[DFT-HSE06] copper bromide CuBr, sheet: ionization energy = 6.31 eV